Calculated properties

* Sr₇Zr(BO₃)₆ (R3̄), V_O, site 18f at 0.01 0.74 0.8: r2SCAN with HSE06 band edges unpaired electrons (charge +2) 0.00, unpaired electrons (charge +1) 1, unpaired electrons (charge 0) 0.00, unpaired electrons (charge -1) 1
* cesium manganese telluride Cs₂Mn₃Te₄ (Ibam), (001)-oriented surface, half a plane of Cs termination above 2 Te, from the bulk band edges: r2SCAN+rVV10 ionization potential 2.50 eV
* lanthanum telluride LaTe₃ (Cmcm), (010)-oriented surface, 2 Te termination above La: r2SCAN+rVV10 outer atoms move out from slab middle (Te) 0.00 Å
* zinc oxide ZnO, nearest-neighbor V_O–Li_Zn pair: DFT (r2SCAN) lowest energy found relative to the nearest pair (charge +1, 3.23 Å apart) 0.45 eV, lowest energy found relative to the nearest pair (charge +1, 3.79 Å apart) 0.52 eV, lowest energy found relative to the nearest pair (charge +1, 4.57 Å apart) 0.54 eV
* AgIr(SO₄)₂ (C2/m), Irᵢ: r2SCAN with HSE06 band edges (remark: further charges may be stable) unpaired electrons (charge +3) 0.00, unpaired electrons (charge +2) 1, unpaired electrons (charge 0) 1, unpaired electrons (charge -1) 0.00
* ordered AgInSe₀.₅S₁.₅(110) surface (C2), Ag termination above S, from the bulk band edges: hybrid DFT (HSE06) electron affinity 4.67 eV
* ordered Hf₀.₅Zr₀.₅O₂ (Cmmm), Hfᵢ: DD-RSH-CAM transition level above valence band (+4/+2) 4.73 eV, transition level below conduction band (+4/+2) 1.72 eV, transition level above valence band (+2/0) 5.57 eV, transition level below conduction band (+2/0) 0.88 eV, transition level above valence band (0/-1) 5.61 eV, transition level below conduction band (0/-1) 0.84 eV
* HfTi2Te6 (P-31m), (0001) surface, ending in 3 Te over HfTi2: r2SCAN+rVV10 outer atoms move out from slab middle (Te) 0.04 Å